the study of a defect (r2SCAN+rVV10, against HSE06's band edges) run on zinc telluride (ZnTe) (P6₂22, No. 180), H interstitial defect (Hᵢ) finished: energy of formation of the defect with the Fermi energy at the gap centre, in the growth limit that favours it = 1.94 eV, ΔE_form(H_i, q = +1) at the VBM = 1.22 eV